| crystal | space group | method | result |
|---|---|---|---|
| Rb2SrCd2S4 | #12 | r²SCAN+rVV10 | E_f -1.4 eV atom⁻¹ |
| Fr3Lu(PO4)2 | #164 | r2SCAN | energy spacing of the two uppermost valence bands 0.00 eV |